{"formula": "In₂Pt₃PdTe₆", "sg": "No. 164", "xc": "r²SCAN+rVV10", "R at λ = 450 nm [%]": 59, "R at λ = 550 nm [%]": 57, "R at λ = 633 nm [%]": 56, "R at λ = 650 nm [%]": 57}
{"formula": "Ca2Rh5GaP2", "sg": "P4/mbm", "xc": "DFT (r2SCAN)", "R at λ = 450 nm [%]": 48, "R at λ = 550 nm [%]": 52, "R at λ = 633 nm [%]": 51, "R at λ = 650 nm [%]": 52}
{"formula": "ordered YIr₂Ga₁.₅Al₀.₅", "sg": "No. 115", "xc": "DFT (r2SCAN)", "R at λ = 450 nm [%]": 55, "R at λ = 550 nm [%]": 54, "R at λ = 633 nm [%]": 54, "R at λ = 650 nm [%]": 54}
{"formula": "Zn₂Au₄CuSc", "sg": "No. 166", "xc": "DFT (r2SCAN)", "R at λ = 450 nm [%]": 54, "R at λ = 550 nm [%]": 57, "R at λ = 633 nm [%]": 66, "R at λ = 650 nm [%]": 68}
{"formula": "PtRh₂Ru₂", "sg": "No. 164", "xc": "DFT (r2SCAN)", "R at λ = 450 nm [%]": 75, "R at λ = 550 nm [%]": 73, "R at λ = 633 nm [%]": 76, "R at λ = 650 nm [%]": 76}
{"formula": "ScRuIrGa", "sg": "Pmmm", "xc": "DFT (r2SCAN)", "R at λ = 450 nm [%]": 45, "R at λ = 550 nm [%]": 45, "R at λ = 633 nm [%]": 43, "R at λ = 650 nm [%]": 42}
{"formula": "AlCrGe", "sg": "No. 43", "xc": "DFT (r2SCAN)", "R at λ = 450 nm [%]": 52, "R at λ = 550 nm [%]": 48, "R at λ = 633 nm [%]": 47, "R at λ = 650 nm [%]": 47}
{"formula": "YAuAl", "sg": "P-62m", "xc": "DFT (r2SCAN)", "R at λ = 450 nm [%]": 48, "R at λ = 550 nm [%]": 53, "R at λ = 633 nm [%]": 55, "R at λ = 650 nm [%]": 56}